First-principles data

| Compound | Case | Functional | Remark | Change in adsorption energy relative to the clean surface (positive = weaker binding) [eV] |
|---|---|---|---|---|
| Ru(acac)2(CO)2 adsorbed on Ru(0001) precovered with 15.7 Si per nm² | 1.59 nm² cell, acac: acetylacetonate | r2SCAN+rVV10//rev-vdW-DF2 | the same calculation in rev-vdW-DF2 missed its lab check on clean surfaces; the search may have missed a lower arrangement of the layer; it binds differently on the clean surface | 2.80 |
| H adatom on the Mo(110) surface with an initial B areal density of 24.0 nm⁻² | A = 1.75 nm² | rev-vdW-DF2 | this method missed its lab check on clean surfaces; the search may have missed a lower arrangement of the layer; the clean surface's cell may differ in width | -0.05 |